PbErInCl6 (space group No. 163) / HSE06 (remark: 4f levels left out) / calculated band gap with spin-orbit coupling: 3.62 eV / calculated least direct gap with spin-orbit coupling: 3.67 eV